{"formula": "vapor-phase conversion of GaF3 and AlH3 into GaHF2 and AlH2F by exchange of ligands", "xc": "ωB97M-V//ωB97X-D3(BJ)", "remark": "not checked against measurements", "reaction enthalpy at 298 K [kJ/mol]": -137.6, "Gibbs energy of reaction at 100 °C and 1 bar [kJ/mol]": -144.7, "Gibbs energy of reaction at 200 °C and 1 bar [kJ/mol]": -146.6, "Gibbs energy of reaction at 300 °C and 1 bar [kJ/mol]": -148.5, "Gibbs energy of reaction at 400 °C and 1 bar [kJ/mol]": -150.3}
{"formula": "gas-phase reaction CH3CH2SH + cyclo[OSiH2OSiH2OSiH2] → CH3CH2SSiH2OSiH2OSiH2OH", "case": "second reactant: a molecular model of a siloxane ring of three Si; surface modeled: silica", "xc": "PBE0-D3(BJ)//ωB97X-D3(BJ)", "remark": "not checked against measurements", "reaction enthalpy at 298 K [kJ/mol]": 8.9}
{"formula": "gas-phase reaction GaMe2(tBu) → GaHMe2 + Me2C=CH2", "xc": "ωB97M(2)//PBE0-D3(BJ)", "remark": "not checked against measurements", "reaction enthalpy at 298 K [kJ/mol]": 85.1}
{"formula": "gas-phase reaction CH3C(CH2)NH2 → CH2C(CH2)NH2 + H", "xc": "r2SCAN+rVV10//PBE0-D3(BJ)", "remark": "not checked against measurements", "reaction enthalpy at 298 K [kJ/mol]": 351.8}